Simulation summary

Q: What does r2SCAN+U+rVV10 give for the (120) surface of CuO2 [Pnnm] (remark: may be polar)?
A: The specific surface energy is 0.90 J/m^2.

Q: What does r2SCAN give for the (111) surface of BaNi2P4 [Fddd] (NSP calculation)?
A: The specific surface energy is 0.76 J/m^2.

Q: What does r2SCAN give for the (01-12) surface of Ba23ZnSb8(BO3)8 [P3m1]?
A: The specific surface energy is 0.63 J/m^2.

Task: estimate the r2SCAN result for the (10-1) surface of Ag2SiS3 [P2_1/c] (remark: perhaps lowered by a distortion).
Answer: specific surface energy 0.30 J/m^2

Task: estimate the r2SCAN+rVV10 result for the (10-1) surface of CsRbSc2O4 [Pc].
Answer: specific surface energy 0.92 J/m^2

Q: What does r2SCAN give for the (001) surface of TlAgMgHgSe4 [I-4] (remark: may be polar)?
A: The specific surface energy is 0.51 J/m^2.

Q: What does r2SCAN give for the (101) surface of Pb2CuBS4 [I-4] (remark: perhaps lowered by a distortion)?
A: The specific surface energy is 0.17 J/m^2.

Task: estimate the r2SCAN result for the (111) surface of ZrPt6Sn [Fm-3m].
Answer: specific surface energy 1.61 J/m^2

Q: What does r2SCAN give for the (11-20) surface of Li7AgCo8C32O32 [R3m] (NSP calculation) (remark: perhaps lowered by a distortion)?
A: The specific surface energy is 0.56 J/m^2.

Q: What does r2SCAN+U give for the (110) surface of Cu2SiO4 [I41/amd]?
A: The specific surface energy is 1.22 J/m^2.

Q: What does r2SCAN+U give for the (113) surface of BaSr5Fe2Ga2O12 [Amm2]?
A: The specific surface energy is 0.92 J/m^2.

Task: estimate the r2SCAN+rVV10 result for the (112) surface of Ba5Bi2O2 [P4/mmm].
Answer: specific surface energy 0.59 J/m^2

Q: What does r2SCAN give for the (0001) surface of Hf3Sn2C2 [R-3m]?
A: The specific surface energy is 0.12 J/m^2.

Task: estimate the r2SCAN+rVV10 result for the (100) surface of Ba2PdTiO6 [Fm-3m] (remark: may be polar).
Answer: specific surface energy 1.44 J/m^2

Q: What does r2SCAN give for the (221) surface of ScNi3Cu2 [Cmmm] (no spin)?
A: The specific surface energy is 1.95 J/m^2.

Q: What does r2SCAN give for the (13-41) surface of Bi3O3(AsO4) [R3m]?
A: The specific surface energy is 0.51 J/m^2.

Task: estimate the r2SCAN+rVV10 result for the (0001) surface of laitakarite (Bi4Se2S).
Answer: specific surface energy 0.20 J/m^2

Q: What does r2SCAN+rVV10 give for the (101) surface of LiGdHg16Be2Se20 [P1] (remark: perhaps lowered by a distortion)?
A: The specific surface energy is 0.37 J/m^2.

Task: estimate the r2SCAN result for the (11-20) surface of Zn3Ge5Re4O6N10 [R3m].
Answer: specific surface energy 1.98 J/m^2

Task: estimate the r2SCAN result for the (120) surface of Cd2Zn3O5 [Pna2_1].
Answer: specific surface energy 1.05 J/m^2

Task: estimate the r2SCAN result for the (0001) surface of Ge2Nb7N6 [P-6m2].
Answer: specific surface energy 0.66 J/m^2

Q: What does r2SCAN give for the (151) surface of ZrSn2 [Cmcm]?
A: The specific surface energy is 0.98 J/m^2.

Q: What does r2SCAN give for the (111) surface of Pt5InSi [P4/mmm]?
A: The specific surface energy is 1.71 J/m^2.

Q: What does r2SCAN give for the (100) surface of ZrFeGe2 [Pbam]?
A: The specific surface energy is 1.64 J/m^2.